Calculated properties

We ran BEEF-vdW on rescaled rev-vdW-DF2 geometries on F in place of one Ru atom 2.3 Å below the Ru(10-11) surface (remark: the same calculation in rev-vdW-DF2 missed its lab check on pure metals) and found that its E$_f$(F_Ru) vs. HF(g) − 0.5 H$_2$(g) and solid Ru is 4.38 eV and its ΔE$_{seg}$ (this site minus the equivalent site at 4.4 Å depth) is 0.00 eV.
When an S atom (in SH; bonded to H, and to Sn of the surface; accepting 2 H bonds from O, donating an H bond to O) of the adsorbed product of the step OH* + H2S → SH* + H2O on hydroxylated SnO$_2$(110) surface of rutile carrying 4.7 terminal plus 4.7 bridging OH per nm² (surface coverage 0.78 nm⁻²) is calculated with r2SCAN ΔSCF on r2SCAN+rVV10 geometries (remark: not checked against measurements; the product may have lower forms), the XPS chemical shift of S 2p3/2 vs. S bonded to 2 H in H$_2$S(g) is -2.84 eV, the initial-state contribution to the S 2p3/2 core-level shift relative to S bonded to 2 H in gas-phase H$_2$S is -0.27 eV and the electronic relaxation part of the sulfur 2p3/2 XPS shift, referenced to S attached to 2 H in H$_2$S vapour is -2.57 eV.
When $\mathrm{F_{P}}$ in ordered Ga$_{0.25}$Al$_{0.75}$P in P-43m (ordered phase of the alloy) is calculated with DD-RSH-CAM, the (0/2+) transition level above the valence band is 1.14 eV and the (0/2+) transition level below the conduction band is 1.32 eV.
We ran HSE06 on the $\mathrm{Hf_{Al}}$–$\mathrm{Be_{Al}}$ center in wurtzite aluminium nitride (lowest-energy structure taken separately for each charge) (remark: not checked against measurements) and found that its change in defect formation energy at -1.5% volumetric strain under hydrostatic deformation, charge state 0 is 58 meV, its change in defect formation energy at +1.5% volumetric strain under hydrostatic deformation, charge state 0 is -59 meV, its formation enthalpy change of the defect in charge state 0 with -2% equibiaxial strain in the (001) plane is 245 meV, its formation enthalpy change of the defect in charge state 0 with +2% equibiaxial strain in the (001) plane is -309 meV, its formation energy at -1% strain under [100] uniaxial stress relative to the unstrained crystal, charge state 0, energetically most favourable orientation is 45 meV and its formation energy at +1% strain under [100] uniaxial stress relative to the unstrained crystal, charge state 0, energetically most favourable orientation is -54 meV.
When F interstitial in amorphous Ga-Zn-O (Ga:Zn = 2:1) (site where it relaxes to a fluoride ion in the -1 charge state, F coordinated to Zn (1.97 Å) and Ga (2.09 Å), Fermi level at the CBM, relative to ½F$_2$) is calculated with DD-PBE0 (remark: a learned potential made the glass; not checked against measurements; one site in one model; includes a lasting rearrangement of the glass), the defect formation energy, q = -1 is -4.11 eV.
We ran HSE06 ΔSCF on r2SCAN+rVV10 geometries on an O atom (in C2H7O3Si; bonded to H and O; accepting an H bond from O, donating an H bond to O) of the adsorbed product of the step O-SiHMe2* + O3 → O-SiMe2(OOOH)* (earlier: SiH2Me2 binds at O-H and loses H as H2) on (101)-oriented α-cristobalite SiO$_2$ with a single-silanol surface concentration of 4.9 × 10¹⁴ cm⁻² (surface coverage 0.61 nm⁻²) (remark: its lab check passed, but had no case like this; the product may have lower forms; less sure, as electrons probably drifted into a level that the hole pulls down) and found that its O 1s core ionization energy (relative to the vacuum level of the surface with no adsorbate, calibrated using one experimental peak) is 539.46 eV and its O 1s binding energy shift relative to the substrate peak is 1.51 eV.
When [Y(SO$_4$)$_2$(H$_2$O)$_7$]⁻(aq) (capped square antiprismatic, singlet, ligand bound by 2 sulfuryl O; ligand, in any protonation state: sulfate) is calculated with B3LYP-D4/C-PCM with no outer waters, the length of the O–H bond to the most positive H atom is 0.970 angstrom, the zero-point energy is 543.0 kJ/mol and the CN of Y is 9.
When the etch step PF3(g) → F (on 3 Sr and 1 Ti) + PF2 (on 1 O and 2 Sr), with the surface's Ti-O, Sr-O and Sr-O parted (PF3 breaking its P-F bond) on bare SrO-terminated tetragonal SrTiO$_3$(001) (1.21 nm² surface cell) is calculated with r2SCAN+rVV10 (remark: not checked against measurements; the path starts from an adduct; the saddle covers only a later part of the step; the saddle may be that of another motion), the activation energy from the initial state is 0.10 eV, the transition state energy with respect to the separated reactants is -2.77 eV and the overall barrier (largest rise from any state to a later one) is 0.10 eV.
When Cu on Mg's site in MgO in Fm-3m (charge +1, spin 1, about Oh symmetry, nucleus: Mg with 6 O at 2.08 to 2.11 Å, 2.98 Å from the atom with the most spin, mean of 12 alike) is calculated with HSE06 (remark: the sign means little, as η is near 1), the ²⁵Mg nuclear quadrupole coupling constant is -1.00 MHz and the η$_{EFG}$ is 0.92.
We ran PBEsol on HSE06 geometries on vanadium (V, which isn't a vacancy) on In's site in bixbyite In2O3 in Ia-3 (charge 0, spin 1, on the In site with 6 O at a mean 2.19 Å, about C2 symmetry, nucleus: In with 6 O at 2.18 to 2.22 Å, 3.8 Å from the atom with the most spin, mean of 2 alike) (remark: the isotropic part lacks core polarization) and found that its isotropic hyperfine coupling constant a$_{iso}$ for ¹¹⁵In is 50.9 MHz and its ¹¹⁵In dipolar hyperfine coupling T (A∥ = A$_{iso}$ + 2T) is 0.44 MHz.
We ran HSE06 on r2SCAN geometries on an O atom (bonded to 2 In and 1 Ga; 2.51 Å from the defect) at an O vacancy (charge +2; the missing O was bonded to 1 In, 1 Ga and 2 Zn; nearest metals Ga at 2.5 Å, In at 2.6 Å, Zn at 2.6 Å, Zn at 3.4 Å and Ga at 3.5 Å) in amorphous In-Ga-Zn oxide (In:Ga:Zn = 1:2:1) (remark: such values missed their lab check; a learned potential made the glass) and found that its ¹⁷O quadrupolar coupling constant C_Q is 6.09 MHz.
We ran rev-vdW-DF2 on TaNI$_3$_ad → TaI$_3$_ad + N_ad on TaN(10-11) (ε phase, N termination) (remark: this method puts whole depositions too far uphill) and found that its reaction energy for separately adsorbed reactants and products is 0.57 eV.
When the $\mathrm{Hf_{Zr}}$–$\mathrm{C_{O}}$ center in monoclinic zirconium(IV) oxide in P2$_1$/c (charge +3, spin 1/2, on the O site with 3 Zr at a mean 2.09 Å, about C1 symmetry, nucleus: O with 1 C at 1.38 Å and 2 Zr at 2.21 to 2.22 Å, 1.38 Å from the atom with the most spin) is calculated with r2SCAN on HSE06 geometries, the ¹⁷O quadrupole coupling constant is -7.24 MHz and the site spin magnetisation (Voronoi-cell integration) is 0.103 electrons.
When the Σ13 (431)[-111] symmetric tilt grain boundary in bcc Mo (uniaxial strain normal to the GB at 0 K (transverse lattice clamped), 40-site supercell, 2.7 Å minimum lateral extent, 13 Å between boundaries, 450 eV cutoff, strain measured from the clean bicrystal) is calculated with r²SCAN, the Mo–Mo distance across the most strained bond at 0% strain is 2.49 angstrom and the maximum void radius under 0% tensile strain, atomic radii not subtracted is 2.0 angstrom.
We ran ωB97M-V/SMD//B3LYP-D4 on the second transition state in the aqueous cleavage of the Hf-O bond of Hf(OH)3-OTi(OH)3 (a cluster model of doped or mixed HfO2) by HF2⁻ (3 further explicit waters, etchant at 1 mol/L, a path on which the metal first binds the new group; at this point: Hf-F forms) and found that its Hf-O WBO (bond to leaving group) is 0.61 and its Wiberg index of the developing Hf···F bond is 0.13.
We ran ωB97M-V/SMD//B3LYP-D4 with 12 explicit outer waters on the aqueous half-reaction [NiF4(H2O)2]⁻ + e⁻ ⇌ [NiF4(H2O)2]²⁻ (remark: the method's mean absolute error on like measurements is 0.19 V; a species may have a lower form) and found that its E°_red (vs. SHE) is 2.33 V.
We ran PBEsol ΔSCF on r2SCAN geometries on an O atom (bonded to 4 Hf at 2.09 to 2.21 Å; 2.6 Å from the defect's centre; 4.0 Å into the monoclinic HfO2(010) from the electrode's outer plane) at interstitial O (1.5 Å outside the electrode's outer plane) in a stack of monoclinic HfO2(010) between Mo(110) electrodes (remark: atoms' shifts narrowly missed their lab check; one small model of the interface; the shift's zero is unsure by a few tenths of an eV) and found that its O 1s XPS chemical shift relative to the average binding energy 3–5.5 Å from the metal electrode in defect-free monoclinic HfO$_2$(010) is 0.49 eV, its frozen-orbital (initial-state) contribution to the O 1s BE shift relative to the mean line of defect-free monoclinic HfO$_2$(010) at 3–5.5 Å from the metal is 0.39 eV and its screening part of the O 1s XPS chemical shift, measured from the mean line position 3–5.5 Å away from the metal in (010)-oriented monoclinic HfO$_2$ with the defect absent is 0.10 eV.
When an W atom dissolved interstitially in amorphous Zr$_2$Al$_2$O$_7$ (for q = 0, averaged over cells with only the lowest-energy site of each counted) is calculated with r2SCAN+rVV10 on r2SCAN geometries (remark: not checked against measurements; a learned potential made the glass; an electronic state is unsure), the E$_{sol}$ (ref. bulk W) is 4.25 eV and the E$_{sol}$ (ref. free W atom) is -4.10 eV.
When the $\mathrm{N_{O}}$–$\mathrm{N_{O}}$ center in bixbyite yttrium sesquioxide (charge +2, spin 1, about C2 symmetry, nucleus: O with 4 Y at 2.22 to 2.35 Å, 3.03 Å from the atom with the most spin, mean of 2 alike) is calculated with r2SCAN on HSE06 geometries (remark: in a test radical the isotropic part was over 25% off the all-electron value), the isotropic hyperfine parameter a for ¹⁷O is 0.76 MHz and the ¹⁷O dipolar hyperfine coupling T (A∥ = a$_{iso}$ + 2T) is -0.13 MHz.
When $\mathrm{Fe_{La}}$ in A-type lanthanum sesquioxide (charge 0, spin 5/2, about C3v symmetry, nucleus: La with 7 O at 2.37 to 2.77 Å, 3.93 Å from the atom with the most spin, mean of 6 alike) is calculated with HSE06, the site spin magnetisation (Voronoi-cell integration) is 0.004 electrons, the p-projected spin magnetization within the atom's PAW sphere is 0.001 electrons, the integrated d spin density inside the atomic PAW sphere is 0.002 electrons and the f-electron spin density integrated over the atomic PAW sphere is 0.001 electrons.
When an O atom (bonded to 3 In and 1 Ga at 1.86 to 2.50 Å) in amorphous ternary oxide containing indium and gallium in a mole ratio of 3 to 1 (undefected host, quenched structure no. 7) is calculated with HSE06 on r2SCAN geometries (remark: such values missed their lab check; a learned potential made the glass; the sign means little, as η is near 1), the ¹⁷O quadrupolar coupling constant C_Q is -3.23 MHz.
We ran r2SCAN+rVV10 on the band of the O-H stretch of hydrogen-bonded OH bonded to Ga and In (one mode per cell) at the reacting site after the step O-ZrCl3* + H2O → O-ZrCl2(OH)* + HCl (earlier: ZrCl4 binds at O-H and loses Cl as HCl) on amorphous InGaZnO4 with 6.9 OH per nm² (1.2 nm² cell) (remark: not checked against measurements; one small patch, and a learned potential made the glass; other bonds also changed, which the equation doesn't show; the product may have lower forms) and found that its I$_{IR}$ per cell (E ⊥ surface) is 16 km/mol.
When the band of the symmetric Mo-O stretch of O bonded to Mo and Si (mixed with the Si-O stretch of O bonded to Mo and Si; one mode per cell) at the reacting site after the step O-H* + O-MoO2Cl* → (O)2MoO2* + HCl (earlier: MoO2Cl2 binds at O-H and loses Cl as HCl) on Si(100)-(2×1) with 0.5 ML OH and 0.5 ML H (one of each on every dimer, OH all on one side of the row) (cell area 1.2 nm²) is calculated with PBEsol (remark: the product may have lower forms), the ω$_{harm}$ is 596 cm⁻¹.
We ran r2SCAN+rVV10 on the reaction H2(g) + CH3* → H* + CH4(g) (exchange with a surface group; the molecule's H atom bonds to the surface group's C atom, and the rest of the molecule stays on the surface) at a surface In atom on otherwise unpassivated InAs(110) surface (H on an adjacent As, 1.57 nm² surface cell) (remark: not checked against measurements) and found that its reactant adsorption energy (negative if bound) is -0.09 eV, its reaction energy from separated reactants to separated products is -0.11 eV, its reaction energy ΔE, separated reactants → adsorbed products (before desorption) is -0.35 eV and its desorption energy of the volatile product is 0.23 eV.
When the $\mathrm{Sc_{Hf}}$–$\mathrm{Al_{Hf}}$ center in ordered Hf$_{0.5}$Zr$_{0.5}$O$_2$ in Pc (polar orthorhombic phase, Hf and Zr in alternate (001) planes, charge -1, spin 1/2, about C1 symmetry, nucleus: O with 1 Al at 1.99 Å, 1 Hf at 2.05 Å and 1 Zr at 2.19 Å, 2.33 Å from the atom with the most spin) is calculated with DD-PBE0 on HSE06 geometries (remark: this charge is never the stable one), the isotropic hyperfine parameter a for ¹⁷O is -41.5 MHz, the ¹⁷O dipolar hyperfine coupling T (A∥ = a$_{iso}$ + 2T) is -32.9 MHz, the ¹⁷O quadrupole coupling constant is -2.27 MHz and the site spin magnetisation (Voronoi-cell integration) is 0.197 electrons.
When an O atom (neighbours Zn at 1.91 Å (which has 4 O), In at 2.12 Å (5 O), In at 2.13 Å (6 O), In at 2.52 Å (4 O); 3.52 Å from the defect) at an O vacancy holding one H (charge -1; as H on metal; the missing O was bonded to 3 In; nearest metals In at 2.1 Å, In at 2.2 Å, In at 2.3 Å, Zn at 3.1 Å and Zn at 3.2 Å) in amorphous In-Zn oxide (In:Zn = 1:1) is calculated with HSE06 on r2SCAN geometries (remark: such values missed their lab check; a learned potential made the glass; it may ionize in a larger cell; metals trap two of the electrons, and in HSE06 such forms are almost never as stable as charge +1), the ¹⁷O quadrupolar coupling constant C_Q is -2.85 MHz and the quadrupolar asymmetry is 0.79.
When gaseous TiC20H40O5 in the saturated vapor over solid Ti2(thd)2(OiPr)6 (ordered model of a disordered molecular crystal, space group P-1, Z = 1 (primitive cell), hypothetical packing from the Hf analogue) is calculated with r2SCAN-D4//rev-vdW-DF2 (remark: the same calculation in rev-vdW-DF2 missed its lab check on differences between like compounds; melting and decomposition are ignored; this method overstates metal-organics' vapor pressures, on average over tenfold; a very soft mode may overstate the entropy and pressure), the vapour-phase mole fraction at the temperature where the vapour pressure reaches 1 Torr is 1.
We ran r2SCAN molecular dynamics on the boron recoil atom in boron nitride (BN) in F-43m (184-atom cell, T = 0 K, struck atom bound to 4 N atoms, initial momentum tilted about 3° from [111] and 3° from the direction of a bonding partner, N atom 1.6 Å forward along the recoil axis at a lateral offset of 0.1 Å) (remark: not checked against measurements) and found that its threshold displacement energy for any permanent damage is 37.4 eV and its threshold displacement energy for Frenkel pair formation (not necessarily involving the struck atom) is 37.4 eV.
When vacancy-mediated migration of gold in tungsten monocarbide (WC) in P-6m2 (substituting for C, as a complex with a vacant C site) is calculated with optB86b-vdW on r2SCAN geometries (remark: not checked against measurements; an upper bound; activation energies built on it missed their lab check), the in-plane migration barrier, (001) plane is 3.90 eV, the upper limit on the migration energy for diffusion in all three dimensions is 4.87 eV and the energy of the highest solute–vacancy exchange transition state above the lowest-energy solute–vacancy pair is 1.99 eV.
When substitutional indium (In_Hf) near the interface in an amorphous HfO$_2$-on-InGa$_3$Zn$_2$O$_8$ stack, both layers amorphous (site in the amorphous HfO$_2$ film, 1.8 Å off interface 1, CN = 6 (O)) is calculated with HISS (remark: one site in one model; shallow levels aren't counted), the stable charge state q at E$_F$ = E$_V$ (amorphous InGa$_3$Zn$_2$O$_8$) is 1 e and the stable charge state at the CBM of amorphous InGa$_3$Zn$_2$O$_8$ is -1 e.
When the complex formed by vanadium substituting for silicon and carbon on the silicon site in 4H-carborundum in P6$_3$mc (4H polytype, charge -1, spin 1, on the quasi-cubic site of Si and the quasi-cubic site of Si, about C1 symmetry, nucleus: V with 4 C at 2.01 to 2.05 Å, part of the defect and with the most spin) is calculated with HSE06 (remark: transition-metal guests' couplings missed their lab check; the orbital term is left out, and may be large), the isotropic hyperfine constant a$_{iso}$ of vanadium-51 is -66.6 MHz and the ⁵¹V anisotropic hyperfine coupling constant b (A$_∥$ = A$_{iso}$ + 2b) is 7.54 MHz.
When the decomposition of surface-bound Rh(CH$_2$CHCH$_2$)$_3$ to surface-bound Rh(CH$_2$CHCH$_2$)$_2$(CH$_2$CHCH) and H on Rh(211) already carrying 11.2 H adatoms per nm² (surface cell area 1.78 nm²) is calculated with optB88-vdW//rev-vdW-DF2 (remark: the same calculation in rev-vdW-DF2 missed its lab check on clean surfaces' barriers; only an estimate, as no saddle converged), the intrinsic activation energy of the surface step, from the adsorbed reactant is 0.23 eV and the ΔΔE_TS (covered − clean, each vs. gas phase) is 1.64 eV.